Calculated properties

[HSE] interface-adjacent H interstitial in the Al₂O₃/GaN(0001) heterostructure, 5.1 Å into the amorphous Al2O3 from interface 1, the Ga face, (0001), of GaN against Al2O3, bonded to 1 O at charge +1, bonded to 1 Al at charge -1 (remark: one site in one model; shallow levels aren't counted; includes a wider rearrangement of the stack): stable charge state q at E_F = E_V (GaN) = 1 e, stable charge state at the CBM of GaN = -1 e
[HSE] O vacancy with added H near the interface of SiO2 on the polar faces of GaN, 0.7 Å into the amorphous SiO2 from interface 1, the Ga face, (0001), of GaN against SiO2 (remark: one site in one model; shallow levels aren't counted; the passivant doesn't stay bonded at the defect; includes a wider rearrangement of the stack): stable charge state q at E_F = E_V (GaN) = 3 e, stable charge state at the CBM of GaN = -1 e
[HSE] a Ga dangling bond (backed by three N) with Si in place of the Ga near the interface of Si3N4 on the polar faces of GaN, 0.6 Å into the GaN from interface 1, the Ga face, (0001), of GaN against Si3N4 (remark: one site in one model; shallow levels aren't counted; the defect moves or rebonds away from this site; a nearby site is lower; its depth differs with its charge): stable charge state q at E_F = E_V (GaN) = 2 e, stable charge state at the CBM of GaN = 0.00 e